Computed values

bare W(110), reaction Ru(acac)2(CO)2 → Ru(acac)(CO)2* + acac* (Ru(acac)2(CO)2 = bis(acetylacetonato)dicarbonylruthenium), 1.48 nm² cell; r²SCAN+rVV10 (remark: crowded by its periodic images; the saddle covers only part of the step); Ru-O interatomic distance at the TS geometry (shorter of two bonds broken in the reaction): 2.33 Å; longer of the two scissile Ru–O bond lengths in the TS geometry: 2.50 Å; lower bound for the imaginary normal-mode frequency of the first-order saddle point: 41 cm^-1; zero-point correction to the TS energy referenced to the separated reactants: -0.26 eV
hydroxylated m-ZrO2(-111) with 4.5 bridging OH/nm², reaction Ru(dmbd)(CO)3 → Ru(dmbd)(CO)2* + CO (Ru(dmbd)(CO)3 = tricarbonyl(2,3-dimethylbutadiene)ruthenium), 1.33 nm² cell; r²SCAN+rVV10; dTS(Ru–O) of the bond formed in the reaction: 2.66 Å; dTS(Ru–C) of the bond cleaved in the reaction: 2.54 Å; lower bound for the imaginary normal-mode frequency of the first-order saddle point: 115 cm^-1; zero-point correction to the TS energy referenced to the separated reactants: -0.01 eV
Cu2O(100) with 5.6×10¹⁴ cm⁻² bridging OH (copper native oxide model), reaction Ru(tmm)(CO)3 → Ru(tmm)(CO)2* + CO (Ru(tmm)(CO)3 = tricarbonyl(trimethylenemethane)ruthenium), 1.43 nm² cell; r²SCAN+rVV10 (remark: the saddle may be that of another motion); dTS(Ru–O) of the bond formed in the reaction: 2.87 Å; dTS(Ru–C) of the bond cleaved in the reaction: 3.21 Å; lower bound for the imaginary normal-mode frequency of the first-order saddle point: 31 cm^-1; zero-point correction to the TS energy referenced to the separated reactants: -0.01 eV
hydroxylated α-Al2O3(0001), with 15.3 bridging OH per nm², reaction Ru(dmbd)(CO)3 → Ru(dmbd)(CO)2* + CO (neutral ligand's displacement; dmbd = 2,3-dimethylbutadiene), 1.37 nm² cell; r²SCAN+rVV10; d(Ru–O) at the TS (bond formed): 3.78 Å; TS bond length of the Ru–C bond that is cleaved: 3.27 Å; lower bound on the size of the imaginary frequency along the reaction coordinate at the TS: 68 cm^-1
Ru(0001) with 8.9 O per nm² on its terrace, etch step *RuO2 + *O → RuO3(g) (the Ru is an adatom, and takes O from the terrace), 1.01 nm² cell; r²SCAN+rVV10; Ru-O separation at the saddle point (bond formed in the reaction): 2.15 Å; Ru-O interatomic distance at the saddle point, shorter of two bonds the reaction breaks: 2.11 Å; Ru–O distance at the saddle point, longer of two bonds broken by the reaction: 2.38 Å; lower bound on the barrier's imaginary frequency along the reaction coordinate at the transition state: 186 cm^-1
bare NiSi(010) slab cut from the Pnma cell with b as its shortest edge, reaction RuO4 → RuO3* + O*, 1.13 nm² cell; r²SCAN+rVV10 (remark: a structure isn't fully relaxed; other bonds change too; the slab has a lower form); dTS(Ru–O) of the bond cleaved in the reaction: 2.68 Å; lower bound for the imaginary normal-mode frequency of the first-order saddle point: 48 cm^-1; zero-point correction to the TS energy referenced to the separated reactants: 0.03 eV